With r2SCAN, we obtain for RuPt7 (Fm-3m) a calculated band gap of 0.00 eV.